Cs2SnAs2O6 (P-3m1) by DFT-r2SCAN → atomic volume 18 Å3/atom
Mg11Pd4In9 (Cmmm) by DFT-r2SCAN → atomic volume 20 Å3/atom
CdCr2SnO6 (R3) by r²SCAN+U → atomic volume 11 Å3/atom
FeSc2PuO8 (Cmmm) by r²SCAN+U → atomic volume 12 Å3/atom